DFT results

NaLiBi2Te4 [Pmma], 2 + 2 superlattice by RPBE+D3 (remark: doubtful: it includes the strain energy of another functional's geometry) => ΔE_f -0.51 eV atom⁻¹
trigonal Mo2WNbC2Si2 [P3m1], 2/2 superlattice by DFT-r2SCAN => ΔE_f -0.12 eV atom⁻¹
Co2Ni2Si3Ge [P1], 2 + 2 superlattice by DFT-PBE => ΔE_f -0.46 eV atom⁻¹
tetragonal TaHfSr2O6 [P4/mmm], 2/2 superlattice by DFT-PBEsol => ΔE_f -3.22 eV atom⁻¹
SnSiO4 [Pmn21] by DFT-PBEsol => ΔE_f -2.11 eV atom⁻¹
orthorhombic BiCuNiMn2Sb [Pmm2], 1/1 superlattice by SCAN (remark: doubtful: it includes the strain energy of another functional's geometry) => ΔE_f -0.15 eV atom⁻¹
monoclinic Zr4CN3 [C2/m] by MS2 (remark: doubtful: it includes the strain energy of another functional's geometry) => ΔE_f -1.68 eV atom⁻¹
orthorhombic SnZrSe2S2 [Cmmm], 1/1 superlattice by PET-OMat-S (machine-learned potential) => ΔE_f -0.76 eV atom⁻¹
trigonal Zn4P2IBr [P3m1], 2/2 superlattice by PBE+D3(BJ) => ΔE_f -0.38 eV atom⁻¹
SnGe3TeSe2S [Pm], 1 + 1 superlattice by SCAN (remark: doubtful: it includes the strain energy of another functional's geometry) => ΔE_f -0.19 eV atom⁻¹
A15 NiV3 by DFT-PBEsol => ΔE_f -0.17 eV atom⁻¹
Zr2CN [C2/m] by DFT-PBEsol (remark: doubtful: it includes the strain energy of another functional's geometry) => ΔE_f -1.49 eV atom⁻¹
tetragonal SnCsBrICl [P4/mmm], 2/2 superlattice by PW91+SOC (remark: doubtful: it includes the strain energy of another functional's geometry) => ΔE_f -1.25 eV atom⁻¹
BAlSbAs [Pc], 2 + 2 superlattice by PET-OMat-S (machine-learned potential) => ΔE_f 0.18 eV atom⁻¹
trigonal Al2B2N2AsP [P3m1], 1/1 superlattice by DFT-PBE => ΔE_f -0.63 eV atom⁻¹
hexagonal FeNi [P-6m2] by DFT-r2SCAN (remark: doubtful: it includes the strain energy of another functional's geometry) => ΔE_f 0.03 eV atom⁻¹